α-GeSe in Pnma, sheet, 2 layers / rev-vdW-DF2 / mean distance to the closest neighbouring atom 2.554 Å / thickness excluding van der Waals radii 8.126 Å / average layer spacing d_avg 5.542 Å
orthorhombic MoSi₆W₂ in C222, #21, (001) slab, film thickness 6.6 Å / DFT-r2SCAN / mean distance to the closest neighbouring atom 2.511 Å / geometric slab thickness excluding atomic radii 4.485 Å / minimum interatomic distance 2.442 Å
orthorhombic P₂W in Cmc2₁, #36, (010) slab, film thickness 5.6 Å / DFT-PBE / mean distance to the closest neighbouring atom 2.319 Å / geometric slab thickness excluding atomic radii 4.610 Å / minimum interatomic distance 2.240 Å
cubic NiO in Fm-3m, #225, (001) slab, film thickness 12.3 Å / DFT-PBEsol (remark: doubtful) / mean distance to the closest neighbouring atom 1.972 Å / geometric slab thickness excluding atomic radii 10.45 Å / minimum interatomic distance 1.924 Å
orthorhombic CaF₂ in Pnma, #62, (010) slab, film thickness 3.6 Å / DFT-PBEsol / mean distance to the closest neighbouring atom 2.219 Å / geometric slab thickness excluding atomic radii 2.010 Å / minimum interatomic distance 2.219 Å
trigonal AuCuSb₂ in P-3m1, #164, (10-10) slab, film thickness 3.7 Å / DFT-PBEsol / mean distance to the closest neighbouring atom 2.627 Å / geometric slab thickness excluding atomic radii 1.910 Å / minimum interatomic distance 2.623 Å
ZrWC2 in P-6m2, (11-20) surface, 9.1 Å film / DFT-PBEsol / mean distance to the closest neighbouring atom 2.127 Å / geometric slab thickness excluding atomic radii 7.926 Å / minimum interatomic distance 1.985 Å
WGeSi in I4mm, (110) surface, 6.9 Å film / DFT-PBEsol / mean distance to the closest neighbouring atom 2.541 Å / geometric slab thickness excluding atomic radii 5.023 Å / minimum interatomic distance 2.485 Å
tetragonal GeSe₂ in I-42d, #122, (110) slab, film thickness 10.7 Å / DFT-PBE / mean distance to the closest neighbouring atom 2.336 Å / geometric slab thickness excluding atomic radii 10.82 Å / minimum interatomic distance 2.178 Å
rhombohedral CdHgTe₂ in R3m, #160, (11-20) slab, film thickness 7.1 Å / DFT-PBE / mean distance to the closest neighbouring atom 2.822 Å / geometric slab thickness excluding atomic radii 5.089 Å / minimum interatomic distance 2.805 Å
ZrTi2SnS8 in Pm, sheet, 1 layer / PBE+D3(BJ) / mean distance to the closest neighbouring atom 2.450 Å / thickness excluding van der Waals radii 3.263 Å / lattice parameter a 3.522 Å / b-axis lattice constant 12.24 Å
Mo3WS4Te4, sheet / DFT-r2SCAN / mean distance to the closest neighbouring atom 2.518 Å / thickness excluding van der Waals radii 3.361 Å / lattice parameter a 6.735 Å / average distance between W and its 6 nearest neighbours 2.569 Å / average distance between Mo and its 6 nearest neighbours 2.573 Å